formula & symmetry & case & functional & remark & result \\
\hline
chalcopyrite CdSiAs₂ & I4̄2d, no. 122 & Y_Cd center, 1 of 8 replaced & DFT-r2SCAN & doubtful: the moment doesn't fit the electron count, so bands are partly filled on this k-mesh & total spin magnetic moment of the cell 0.805 μ_B; largest atomic spin magnetic moment 0.129 μ_B \\
MnFe₃PtNi₃ & Cm, no. 8 & - & HISS & not the ground state & computed E_g 0.00 eV \\
D0c Pt₃Al & - & Nb_Al center, 12.5% Nb-doped & N12 & - & electronic DOS in a window of about ±0.4 eV centered on the Fermi energy 0.498 states/eV per atom \\
LaPtPdAl₂ & P4/nmm, no. 129 & - & DFT-PBEsol & - & electronic DOS in a window of about ±0.4 eV centered on the Fermi energy 0.712 states/eV per atom \\
Ag₃Cu₇ & P4mm, no. 99 & - & MACE-MPA-0 (machine-learned potential) & - & C44 61.51 GPa; Hill-averaged Poisson ratio 0.365; longitudinal wave speed c_L in a polycrystal 4.090 km/s; transverse sound velocity v_t of the polycrystalline aggregate 1.885 km/s; Debye temperature from elastic constants 263.1 K \\
ordered Na₀.₅Li₀.₅O & Cmcm, no. 63 & - & SevenNet-l3i5 (machine-learned potential) & - & mean atomic volume 11.7 Å^3/atom \\
Ca2W2N5 & C2/m & (110) surface, 14.0 Å film & r2SCAN+SOC & doubtful: it includes the strain energy of another functional's geometry & γ_surf 1.26 J m⁻² \\
TiNb2Si3Ge3 & C2 & - & DFT-r2SCAN & - & mean atomic volume 15.2 Å^3/atom \\
alpha-RbN₃ & - & Cs_Rb center, 1 of 8 replaced & vdW-DF2 & - & energy of substitution 0.04 eV \\
SrCa₂Ir & Cmcm, no. 63 & neutral Sr_Ca center, supercell of 24 atoms & SOGGA11 & - & electronic DOS in a window of about ±0.4 eV centered on the Fermi energy 0.536 states/eV per atom \\
Pt₇Sn₃(110) surface & C2/m, no. 12 & film 7.6 angstroms in thickness & DFT-PBEsol & - & γ_surf 1.58 J m⁻² \\
Sr₂Ca₂In₂N(110) surface & I4₁/amd, no. 141 & film 7.3 angstroms in thickness & DFT-r2SCAN & - & electronic DOS in a window of about ±0.2 eV centered on the Fermi energy 0.474 states/eV per atom \\
ZrTa₄C₅ & I4/mmm, no. 139 & neutral V_Zr center, relative to the pure elements, supercell of 50 atoms & r2SCAN+SOC & - & E_f 5.63 eV \\
Zr₂NiGe₂ & C2/m, no. 12 & Cu_Ni center, 1 of 6 replaced & DFT-PBEsol & - & electronic DOS in a window of about ±0.4 eV centered on the Fermi energy 0.518 states/eV per atom \\
In2Se & Cmcm & (001) surface, 15.0 Å film & DFT-HSE06 & doubtful: it includes the strain energy of another functional's geometry & γ_surf 0.14 J m⁻² \\
ordered Mg₀.₂₅Cd₀.₇₅S₀.₅Se₀.₅(112̄0) surface & R3m, no. 160 & film 6.3 angstroms in thickness & DFT-HSE06 & - & γ_surf 0.41 J m⁻² \\
AgCu & R-3m & - & DFT-PBEsol & - & electronic DOS in a window of about ±0.4 eV centered on the Fermi energy 0.304 states/eV per atom \\
Ba₂PdSn₆ & P3̄m1, no. 164 & - & HSE12s & - & computed E_g 0.00 eV \\
Zr₅Si₄ & P6₃/mcm, no. 193 & neutral V_Zr center (7-fold site), supercell of 36 atoms & HISS & - & electronic DOS in a window of about ±0.4 eV centered on the Fermi energy 0.416 states/eV per atom \\
Ir₄CuAuZn₆ & C2/m, no. 12 & - & vdW-DF-C09 & - & formation enthalpy -0.19 eV per atom \\
UMoB₄ & Cmmm, no. 65 & Hf_U center, 1 of 4 replaced & DFT-PBEsol & - & electronic DOS in a window of about ±0.4 eV centered on the Fermi energy 0.690 states/eV per atom; largest atomic spin magnetic moment 0.000 μ_B \\
TaCo₃(0001) surface & P6₃/mmc, no. 194 & film 4.1 angstroms in thickness & HSE03 & doubtful: it includes the strain energy of another functional's geometry & γ_surf 1.57 J m⁻² \\
La2Rh & R-3m & - & DFT-PBEsol & doubtful: it relaxed to a cell whose proportions differ from the given one's by over 8% & bulk elastic modulus 28 GPa \\
CaPS₃ & - & neutral V_Ca center in a sheet, supercell of 40 atoms & DFT-r2SCAN & doubtful & electron affinity 6.95 eV \\